SbS [P-3m1] by MACE-MPA-0 (machine-learned potential) (remark: doubtful: it includes the strain energy of another functional's geometry) → ΔH_f -0.16 eV/atom
trigonal intermetallic CoMn [No. 164] by DFT (PBEsol) → ΔH_f 0.10 eV/atom
trigonal Pb3Cd3S2Se4 [No. 164] by r2SCAN meta-GGA → ΔH_f -0.66 eV/atom
trigonal SnSi5C3Ge3 [No. 156] by r2SCAN meta-GGA → ΔH_f 0.27 eV/atom
La4Ga3FeO12 [P-1] by r2SCAN meta-GGA → ΔH_f -2.91 eV/atom
monoclinic Sn2Pt2S3Se5 [No. 6] by rev-vdW-DF2 → ΔH_f -0.38 eV/atom
monoclinic rubidium iridium oxide (RbIr3O6) [No. 12] by r2SCAN meta-GGA (remark: doubtful: it includes the strain energy of another functional's geometry) → ΔH_f -0.95 eV/atom
rhombohedral intermetallic Y4PdNi2Zn [No. 166] by r2SCAN+rVV10 → ΔH_f -0.47 eV/atom